Computed values

formula; symmetry; system; method; valence band maximum below the vacuum level [eV]
RbCuBr2; Cmcm; (130) surface; r²SCAN+rVV10; 4.08
Mg4TeSe2S; P-4m2; (114) surface; r²SCAN+rVV10; 6.01
(110) BiGa2Sb surface; I-42d; -; r²SCAN+rVV10; 4.41
Hf2ZrN4; Pnma; (201) surface; r2SCAN; 5.12
Ag2HgSnTe2Se2; C2; (100) surface; r²SCAN+rVV10; 5.12
(100) InTe surface; I4/mcm; -; PBEsol; 4.64
(001) Dion–Jacobson layered perovskite Nb3Ca2RbO10 surface; -; -; r2SCAN; 4.58
(001) MnSr2O4 surface; I4/mmm; -; r2SCAN; 3.74
KNa2Sb; Fm-3m; (111) surface; r2SCAN; 2.16
(010) BaP2 surface; P21/c; -; r²SCAN+rVV10; 2.72
(010) VCuAgO4 surface; Pnma; -; r2SCAN; 6.25
orthorhombic Ca2Si; Pnma; (001) surface; r2SCAN; 2.67
(310) InZnAgSe3 surface; C2221; -; r²SCAN+rVV10; 5.83
PtTeCl2; P-1; (001) surface; r²SCAN+rVV10; 7.09
(10-1) double perovskite MnNiBi2O6 surface; P21/c; -; r²SCAN+rVV10; 5.28
NaCu2PSe4; I-42m; (101) surface; r2SCAN; 4.25